{"formula": "clean TiN(100) versus NH2/NH-terminated amorphous Si3N4 (4.3 and 4.3 nm⁻², respectively)", "case": "initial uptake of bis(ethylcyclopentadienyl)ruthenium after the inhibitor butanethiol (100 Pa; a full layer wherever it stays), partial pressure of the precursor: 10 Pa", "xc": "transition-state theory on rev-vdW-DF2//r²SCAN+rVV10 (no better than guessing on published processes)", "remark": "this method missed its lab check on sticking probabilities; first steps on ideal surfaces, not a film's selectivity; one patch of a glass that a learned potential made; the slab has a lower form; this approach missed its lab check on selectivity; uptake on Si3N4 is rough; uptake on TiN(100) is rough", "orders of magnitude in uptake-rate ratio, TiN(100) over Si3N4, at 150 °C": -26.3, "orders of magnitude in uptake-rate ratio, TiN(100) over Si3N4, at 250 °C": -21.1, "orders of magnitude in uptake-rate ratio, TiN(100) over Si3N4, at 350 °C": -17.7}